Mo in place of Si at the MoSi2(110) (tetragonal) / TaN(0001) (WC-type, N-terminated) coincidence interface, interface area per antisite atom 0.71 nm², commensurate at 4:9 surface cells, 0.1° twist, TaN strains 2.8% / 2.5% / r²SCAN (remark: this method missed its lab check; an idealized interface, with no sites tried inside the TaN; the host has moments that may be an artifact; the fracture surfaces are metastable) / Rice-Wang change in the work of separation per antisite atom (negative if embrittling) (antisite atom on the MoSi2 fracture surface) -0.49 eV / change in the work of separation per area (antisite atom on the MoSi2 fracture surface) -0.11 J/m²
Al substituting for Cu at the metastable form of the coincidence interface of Al-terminated θ-CuAl2(001) with N-terminated WC-type TaN(0001), interface area per antisite atom 1.08 nm², commensurate at 3:15 surface cells, 15° twist, TaN strains 0.1% / -3.7% / RPBE (remark: the same calculation in r2SCAN missed its lab check; an idealized interface, with no sites tried inside the TaN; the clean interface may be only metastable; a lower structure may exist; the fracture surfaces are metastable; the conductor would break within itself first) / Rice-Wang change in the work of separation per antisite atom (negative if embrittling) (antisite atom on the CuAl2 fracture surface) -0.01 eV
substitutional Mo on Si sites at the (114)[1-10] symmetric tilt grain boundary of C11b-MoSi2, antisite atoms at a planar density of 1 per 0.81 nm² / RPBE (remark: not checked against measurements; the fracture surfaces are metastable) / Rice-Wang change in the work of separation per antisite atom (negative if embrittling) (antisite atom left where the cleavage finds it) 1.21 eV
Ni substituting for Al at the coincidence interface of NiAl(110) with bcc Ta(110), one antisite defect in every 0.70 nm², 2:3 surface cells coincident, 0° twist, Ta lattice strained by 0.1% and 0.1% / r²SCAN (remark: this method missed its lab check; an idealized interface, with no sites tried inside the Ta; the conductor would break within itself first) / Rice-Wang change in the work of separation per antisite atom (negative if embrittling) (antisite atom on the Ta fracture surface) 1.54 eV / change in the work of separation per area (antisite atom on the Ta fracture surface) 0.35 J/m²
Al_Cu substitutional defect at the Σ5 (310)[001] symmetric tilt GB in CuAl2 (θ), antisite atoms at a planar density of 1 per 0.91 nm² / r²SCAN (remark: not checked against measurements) / Rice-Wang change in the work of separation per antisite atom (negative if embrittling) (antisite atom at its most stable site on either fracture surface) -1.00 eV / change in the work of separation per area (antisite atom at its most stable site on either fracture surface) -0.18 J/m² / free-surface segregation energy from a substitutional site in bulk CuAl2 (negative if bound) (antisite atom at its most stable site on either fracture surface) -1.03 eV
Sc substituting for Al at the Al3Sc(111)/N-terminated WC-type TaN(0001) coincidence interface, interface area per antisite atom 0.87 nm², commensurate at 1:4 surface cells, 0° twist, TaN strains -1.6% / -1.6% / r²SCAN (remark: this method missed its lab check; an idealized interface, with no sites tried inside the TaN; the conductor would break within itself first; the fracture surfaces are metastable) / Rice-Wang change in the work of separation per antisite atom (negative if embrittling) (antisite atom on the Al3Sc fracture surface) 1.05 eV / change in the work of separation per area (antisite atom on the Al3Sc fracture surface) 0.19 J/m²
Si-for-W substitution at the CSL interface of tetragonal WSi2(110) and TiN(111) (Ti-terminated), interface area per antisite atom 0.71 nm², commensurate at 4:9 surface cells, 0.2° twist, TiN strains 1.2% / 0.4% / RPBE (remark: the same calculation in r2SCAN missed its lab check; an idealized interface, with no sites tried inside the TiN; the conductor would break within itself first) / Rice-Wang change in the work of separation per antisite atom (negative if embrittling) (antisite atom on the WSi2 fracture surface) -0.64 eV
Si-for-Mo substitution at the CSL interface of tetragonal MoSi2(110) and TiN(111) (Ti-terminated), interface area per antisite atom 0.71 nm², commensurate at 4:9 surface cells, 0.1° twist, TiN strains 0.9% / 0.6% / GGA-PBEsol (remark: the same calculation in r2SCAN missed its lab check; an idealized interface, with no sites tried inside the TiN; the conductor would break within itself first) / Rice-Wang change in the work of separation per antisite atom (negative if embrittling) (antisite atom on the TiN fracture surface) -0.37 eV
cobalt on Si sites in the B20 CoSi(001) / Ti-terminated TiN(111) coincidence interface, interface area per antisite atom 1.15 nm², commensurate at 6:15 surface cells, 0° twist, TiN strains 1.5% / -2.4% / GGA-PBEsol (remark: the same calculation in r2SCAN missed its lab check; an idealized interface, with no sites tried inside the TiN; the interface was relaxed in a higher electronic state; the conductor would break within itself first) / Rice-Wang change in the work of separation per antisite atom (negative if embrittling) (antisite atom on the CoSi fracture surface) 0.61 eV
Ni_Si at the Σ3 (111)[1-10] STGB in fluorite-structured NiSi2, antisite atoms at a planar density of 1 per 0.88 nm² / r²SCAN (remark: not checked against measurements) / Rice-Wang change in the work of separation per antisite atom (negative if embrittling) (antisite atom at its most stable site on either fracture surface) -1.31 eV / change in the work of separation per area (antisite atom at its most stable site on either fracture surface) -0.24 J/m² / free-surface segregation energy from a substitutional site in bulk NiSi2 (negative if bound) (antisite atom at its most stable site on either fracture surface) 0.25 eV
Ru on an Al site at the Σ7 (321)[-111] symmetric tilt grain boundary of CsCl-structured RuAl, antisite atoms at a planar density of 1 per 1.00 nm² / r²SCAN (remark: not checked against measurements; the host has moments that may be an artifact) / Rice-Wang change in the work of separation per antisite atom (negative if embrittling) (antisite atom left where the cleavage finds it) 0.35 eV / change in the work of separation per area (antisite atom left where the cleavage finds it) 0.06 J/m² / free-surface segregation energy from a substitutional site in bulk RuAl (negative if bound) (antisite atom left where the cleavage finds it) 0.05 eV
Al substituting for Ru at the RuAl(110)/N-terminated TiN(111) coincidence interface, interface area per antisite atom 1.64 nm², commensurate at 13:21 surface cells, 11.3° twist, TiN strains 1.7% / -1.2% / GGA-PBEsol (remark: the same calculation in r2SCAN missed its lab check; an idealized interface, with no sites tried inside the TiN) / Rice-Wang change in the work of separation per antisite atom (negative if embrittling) (antisite atom on the TiN fracture surface) -0.49 eV
Si on the Ni site at the (101) twin boundary in MnP-type NiSi, antisite atoms at a planar density of 1 per 1.01 nm² / RPBE (remark: not checked against measurements; the fracture surfaces are metastable) / Rice-Wang change in the work of separation per antisite atom (negative if embrittling) (antisite atom at its most stable site on either fracture surface) -0.81 eV
Ir→Al substitution (Ir in place of Al) at the Σ3 (112)[1-10] symmetric tilt GB in CsCl-structure IrAl, antisite atoms at a planar density of 1 per 0.88 nm² / GGA-PBEsol (remark: not checked against measurements) / Rice-Wang change in the work of separation per antisite atom (negative if embrittling) (antisite atom at its most stable site on either fracture surface) 0.58 eV
Si substituting for Ni at the coincidence interface of Pnma NiSi(010) with two sheets of graphene, one antisite atom per 1.13 nm², matched at 4:21 surface cells, rotated by 12.6°, graphene strained by 2.4% and 1% / RPBE+D4 (remark: the same calculation in r2SCAN missed its lab check; an idealized interface, with no sites tried inside the graphene) / Rice-Wang change in the work of separation per antisite atom (negative if embrittling) (antisite atom on the NiSi fracture surface) -0.09 eV
Sc substituting for Al at the coincidence interface of Al3Sc(111) with two sheets of graphene, area per antisite: 0.87 nm², matched surface cells: 3:16, rotation: 30°, graphene strain: 1.8% and 1.8% / RPBE+D4 (remark: the same calculation in r2SCAN missed its lab check; an idealized interface, with no sites tried inside the graphene) / Rice-Wang change in the work of separation per antisite atom (negative if embrittling) (antisite atom on the graphene fracture surface) 3.99 eV
Al substituting for Ru at the coincidence interface of RuAl(110) with Ti(0001), one antisite atom per 1.26 nm², matched at 10:18 surface cells, rotated by 5.3°, Ti strained by -2.2% and -4.2% / RPBE (remark: the same calculation in r2SCAN missed its lab check; an idealized interface, with no sites tried inside the Ti; a lower structure may exist; a lower, rearranged form isn't counted; the conductor would break within itself first) / Rice-Wang change in the work of separation per antisite atom (negative if embrittling) (antisite atom on the RuAl fracture surface) -1.17 eV
W substituting for Si at the coincidence interface of tetragonal WSi2(110) with Si-terminated 3C-SiC(111), interface area per antisite atom 0.71 nm², commensurate at 4:9 surface cells, 0.2° twist, SiC strains -1.7% / -2.5% / r²SCAN (remark: this method missed its lab check; an idealized interface, with no sites tried inside the SiC; includes a transfer of charge that parted faces wouldn't have) / Rice-Wang change in the work of separation per antisite atom (negative if embrittling) (antisite atom on the SiC fracture surface) 2.94 eV / change in the work of separation per area (antisite atom on the SiC fracture surface) 0.66 J/m²
Al substituting for Ni at the Σ9 (221)[1-10] symmetric tilt grain boundary in CsCl-type NiAl, one antisite atom per 0.74 nm² / RPBE (remark: not checked against measurements; the cut leaves faces that lie above the crystal's plain ones) / Rice-Wang change in the work of separation per antisite atom (negative if embrittling) (antisite atom at its most stable site on either fracture surface) -0.75 eV
Co_Si at the coincidence interface of B20 CoSi(001) with O-terminated α-quartz SiO2(0001), interface area per antisite atom 1.54 nm², commensurate at 8:7 surface cells, 0° twist, SiO2 strains 2.9% / 1.8% / r²SCAN (remark: this method missed its lab check; an idealized interface, with no sites tried inside the SiO2; the partner has distorted; the host has moments that may be an artifact; the interface was relaxed in a higher electronic state; the conductor would break within itself first; the fracture surfaces are metastable; the bare oxygen-rich face may have a lower form) / Rice-Wang change in the work of separation per antisite atom (negative if embrittling) (antisite atom on the CoSi fracture surface) -0.32 eV / change in the work of separation per area (antisite atom on the CoSi fracture surface) -0.03 J/m²
Si substituting for Ni at the metastable form of the coincidence interface of Si-terminated NiSi2(111) with O-terminated α-quartz SiO2(0001), interface area per antisite atom 0.88 nm², commensurate at 7:4 surface cells, 19.1° twist, SiO2 strains 2.4% / 2.4% / GGA-PBEsol (remark: the same calculation in r2SCAN missed its lab check; an idealized interface, with no sites tried inside the SiO2; the partner has distorted; the clean interface may be only metastable; the fracture surfaces are metastable; the conductor would break within itself first; the bare oxygen-rich face may have a lower form) / Rice-Wang change in the work of separation per antisite atom (negative if embrittling) (antisite atom on the NiSi2 fracture surface) -0.88 eV
Mo substituting for Si at the coincidence interface of tetragonal MoSi2(110) with β-Si3N4(0001), interface area per antisite atom 0.53 nm², commensurate at 3:1 surface cells, 29.9° twist, Si3N4 strains 3.1% / 2.8% / RPBE (remark: the same calculation in r2SCAN missed its lab check; an idealized interface, with no sites tried inside the Si3N4; the fracture surfaces are metastable) / Rice-Wang change in the work of separation per antisite atom (negative if embrittling) (antisite atom on the MoSi2 fracture surface) 0.61 eV
Ti substituting for Si at the coincidence interface of C54 TiSi2(001) with bcc Ta(110), one antisite atom per 1.18 nm², matched at 6:15 surface cells, rotated by 10.7°, Ta strained by 1.6% and 0.2%, with a the shortest axis and c the longest / RPBE (remark: the same calculation in r2SCAN missed its lab check; an idealized interface, with no sites tried inside the Ta; the conductor would break within itself first) / Rice-Wang change in the work of separation per antisite atom (negative if embrittling) (antisite atom on the TiSi2 fracture surface) 0.07 eV
Ti substituting for Si at the coincidence interface of C54 TiSi2(001) with Ti-terminated TiN(111), one antisite atom per 1.38 nm², matched at 7:19 surface cells, rotated by 4.2°, TiN strained by -3.1% and -3.6%, with a the shortest axis and c the longest / RPBE (remark: the same calculation in r2SCAN missed its lab check; an idealized interface, with no sites tried inside the TiN; a lower, rearranged form isn't counted; the host has moments that may be an artifact; the interface was relaxed in a higher electronic state; the conductor would break within itself first) / Rice-Wang change in the work of separation per antisite atom (negative if embrittling) (antisite atom on the TiSi2 fracture surface) -0.80 eV